{"formula": "Tl-substituted 3C-SiC (F-43m, 1.56% of the C sublattice, dopant concentration 7.6×10²⁰ cm⁻³)", "case": "neutral dopants on a regular lattice, r2SCAN cell of the dopant-free crystal, SOC off", "xc": "TASK on r²SCAN geometries", "remark": "not checked against measurements", "calculated mean energy of the majority-spin Tl p level in the gap above the valence band edge [eV]": 1.55, "calculated bottom of the Tl p in-gap level in the majority-spin channel, referenced to the valence band maximum [eV]": 1.18, "calculated upper edge of the majority-spin thallium p level in the band gap above the valence-band maximum [eV]": 1.86, "degree of filling of the majority-spin thallium p level in the forbidden gap [%]": 100, "majority-spin Tl p gap-level weight on Tl [%]": 31}